GaAl2 (space group P-3m1) (+3% uniaxial strain along [0001], other dimensions held) was studied in DFT (PBE), where its density of states within about 0.2 eV of the Fermi energy equals 0.387 states/eV per atom, its mean magnitude of the group velocity on the Fermi surface equals 14.34 10⁵ m/s, its strain-induced change in total energy equals 6.028 meV per atom and its tension-positive uniaxial stress equals 3.614 GPa.
hexagonal ReWS<sub>2</sub>Se<sub>2</sub> (space group P-6m2, hexagonal) (under biaxial strain of +0.75% in the (0001) plane) was studied in r2SCAN+rVV10, where its density of states within about 0.2 eV of the Fermi energy equals 0.486 states/eV per atom, its strain-induced change in total energy equals 1.157 meV per atom and its half-trace of the in-plane stress tensor (compression negative) equals 1.277 GPa.
IrCu2Al (space group R3m) (at 2.5 GPa) was studied in DFT (LDA), where its density of states within about 0.2 eV of the Fermi energy equals 0.430 states/eV per atom.
Within LAK, orthorhombic NiRhRu<sub>2</sub> (space group Pmmm, orthorhombic) is found to have a density of states within about 0.2 eV of the Fermi energy of 1.280 states/eV per atom and a mean magnitude of the group velocity on the Fermi surface of 3.465 10⁵ m/s.
Within DFT (PBEsol), TaW2Re (space group F-43m) (remark: doubtful) is found to have a density of states within about 0.2 eV of the Fermi energy of 0.451 states/eV per atom.
ReRu9 (space group P-6m2) was studied in DFT (PBEsol), where its density of states within about 0.2 eV of the Fermi energy equals 0.785 states/eV per atom.
Within RPBE, SiWO4 (space group Cmmm) is found to have a density of states within about 0.2 eV of the Fermi energy of 0.241 states/eV per atom.
Within DFT (PBE), orthorhombic Ta<sub>2</sub>NbV<sub>2</sub>C<sub>5</sub> (space group Immm, orthorhombic) is found to have a density of states within about 0.2 eV of the Fermi energy of 0.463 states/eV per atom.